First-principles data

compound	system	method	remark	Mo-Si distance in the product between the atoms that were meant to bond [Å]	length of the Cl-Si bond created by the reaction, measured in the product [Å]
Si(100)-(2×1), with one Cl on each dimer atom	reaction MoO2Cl2 → MoOCl* + O* + Cl* (in which further bonds part too, opening one of the surface's Si-Si bonds, with one of its O inserted into a bond of the surface), 1.18 nm² cell	r2SCAN+rVV10	other bonds change too	3.16	2.24